First-principles data

Within PET-OMat-S (machine-learned potential), WMn2Si in Cmmm is found to have an average volume per atom of 12.2 Å³ per atom.
Within DFT (r2SCAN), Ga2AlP2Sb in Fmmm is found to have a cell length a of 5.382 Å, a lattice parameter b of 5.384 Å, a lattice parameter c of 15.82 Å, a density of 5.074 g/cm^3, a mean nearest-neighbour (NN) spacing of 2.528 Å and an average distance from Sb to its 6 nearest neighbors of 2.739 Å.
Within PET-OMat-S+D3(BJ) (machine-learned potential), V2SeS3N6Cl4 in P1 is found to have a ΔHf of -0.36 eV atom⁻¹.
Within DFT-LDA, Se incorporated on the P sublattice in V3P in Pm-3n (1 in 8) (remark: doubtful: it includes the strain energy of another functional's geometry) is found to have a substitutional energy of 1.35 eV.
The (100) facet of ordered InAs0.2Sb0.8 in I-4 (5.1 Å film) was studied in WC, where its CBM depth below vacuum equals 4.15 eV.
Within hybrid DFT (HSE06), a neutral missing Pt atom (14-fold site) in Pt3Ni5GeSi3 in Pm (24-atom cell, from the pure elements) (remark: doubtful: it includes the strain energy of another functional's geometry) is found to have a formation energy E_f of 1.87 eV.
Within DFT (r2SCAN), the (100) facet of Fe3Al2 in Fdd2 (4.3 Å film) (remark: doubtful: it includes the strain energy of another functional's geometry) is found to have a surface formation energy of 1.83 J/m2.
Within hybrid DFT (HSE06), Ce substituting for Sr in SrSiO3 in Pm-3m (1 in 8) is found to have a calculated highest occupied to lowest unoccupied eigenvalue gap of 0.000 eV.
B incorporated on the C sublattice in HfZrCN in I-4m2 (1 in 8) was studied in DFT (PBEsol), where its density of states within about 0.4 eV of the Fermi energy equals 0.246 states/eV per atom.
Within hybrid DFT (HSE06), ordered Zr0.875Ti0.125N in P4/mmm is found to have a density of states within about 0.4 eV of the Fermi energy of 0.284 states/eV per atom.
Within MS0, the (100) facet of orthorhombic perovskite YInO3 (11.6 Å film) is found to have an ionization energy of 5.99 eV.
The (100) facet of PdAg3 in Pmmn (11.6 Å film) was studied in optB86b-vdW, where its E_vac − EF equals 4.84 eV.
A neutral Sn antisite on the Te site in SnGeSeTe in Pm (32-atom cell, from the pure elements) was studied in hybrid DFT (HSE06) (remark: doubtful: it includes the strain energy of another functional's geometry), where its formation energy E_f equals 1.40 eV.
Within BLYP, Nb substituting for Ta in Zr2TaMoC4 in P1 (1 in 4) (remark: doubtful: the cells may differ in a second way, such as a distortion that only some of them made, so their differences needn't come from the stated change) is found to have a density of states within about 0.4 eV of the Fermi energy of 0.349 states/eV per atom.
Within DFT (r2SCAN), the (100) facet of YFe2GeP in I4mm (7.7 Å film) is found to have a density of states within about 0.2 eV of the Fermi energy of 0.430 states/eV per atom, a spin polarization P close to the Fermi level of -39.20 % and a largest atomic spin magnetic moment of 2.580 μB.
Cs3Ca3SeI8 in P1 (middle pair) was studied in hybrid DFT (HSE06) (remark: doubtful: the reference from which the result counts may be unsound), where its E_int of the pair (< 0 for attraction) equals -1.171 eV.
The (0001) facet of Pt2Au in P-3m1 (7.0 Å film) was studied in hybrid DFT (HSE06), where its calculated VBM–CBM gap equals 0.00 eV.
BaCoF6 in R-3m was studied in DFT (r2SCAN), where its ΔHf equals -2.81 eV atom⁻¹.
Within DFT (r2SCAN), the (101) facet of Au4Cu in I4/mmm (5.7 Å film) is found to have a density of states within about 0.2 eV of the Fermi energy of 0.277 states/eV per atom.
Within hybrid DFT (HSE06), Sr5Ca3Ni2S12 in R32 is found to have an average volume per atom of 23.0 Å³ per atom.
The (100) facet of LaAuAgGe2 in I-4m2 (4.4 Å film) was studied in MS-B86bl, where its density of states within about 0.2 eV of the Fermi energy equals 0.380 states/eV per atom.
A neutral In antisite on the Au site (4-fold site) in Ca2Au3InAl4 in P-4m2 (30-atom cell, from the pure elements) was studied in hybrid DFT (HSE06) (remark: doubtful: it includes the strain energy of another functional's geometry), where its formation energy E_f equals 0.73 eV.
Cs6Sn2Bi3Sb3 in P1 was studied in DFT (r2SCAN), where its average volume per atom equals 46.9 Å³ per atom.
A film, in (0001) orientation, of CoNi2 (about 12 Å thick ({111} on the underlying cubic axes), with Pt for the outermost Ni) was studied in DFT-LDA, where its net spin moment equals 0.87 μB per atom.
Within r²SCAN+D3(BJ)-ATM, Ca4Al2N in I41/amd is found to have an average volume per atom of 23.5 Å³ per atom.
The (11-20) facet of TiCuAl in P-6m2 (4.2 Å film) was studied in DFT (r2SCAN), where its surface formation energy equals 1.90 J/m2.
Within rVV10, Nb incorporated on the Ta sublattice in TaS2 in R-3m (1 in 8) is found to have a density of states within about 0.4 eV of the Fermi energy of 0.487 states/eV per atom.
Within hybrid DFT (HSE06), the (10-10) facet of Ti6Bi2P in P-62m (6.3 Å film) (remark: doubtful: it includes the strain energy of another functional's geometry) is found to have a surface formation energy of 1.26 J/m2.
TiNbCo2Pt2Al2 in C222 was studied in PBEsol+DMFT, where its maximum long-time d-shell magnetic moment in the paramagnetic phase equals 0.488 μB, its maximum instantaneous local moment of a d shell equals 1.713 μB and its quasiparticle mass enhancement 1/Z equals 1.601.
The (11-20) facet of CoPdNi4 in P3m1 (7.6 Å film) was studied in HSEsol (remark: doubtful: the run may have ended in a false, metastable or unconverged electronic or spin state), where its E_vac − EF equals 4.36 eV.
Within r²SCAN+D3(BJ)-ATM, Sb incorporated on the Hf sublattice in CaLa2HfO6 in R3 (1 in 4) is found to have a substitutional energy of 7.81 eV.
In incorporated on the Sn sublattice (site 1 of 3) in ordered Sn0.1875Ge0.6875Si0.125 in P3m1 (1 in 9) was studied in DFT (PBEsol) (remark: doubtful), where its total spin magnetic moment of the cell equals 0.161 μB and its largest atomic spin magnetic moment equals 0.015 μB.